{"formula": "orthorhombic Cs4Zn2PbGe", "sg": "Amm2", "xc": "r2SCAN", "Ge-site Vzz [×10²¹ V/m²]": -2.51, "(Vxx − Vyy)/Vzz at the Ge site": 0.50, "magnitude of the Ge quadrupole coupling constant [MHz]": 11.9, "highest Ge NQR frequency [MHz]": 1.94}
{"formula": "tetragonal Y2TiRh4P3", "sg": "P-4m2", "xc": "r2SCAN", "dNN(Rh–P) [Å]": 2.32, "dNN(Ti–Rh) [Å]": 2.47, "dNN(Y–P) [Å]": 2.96}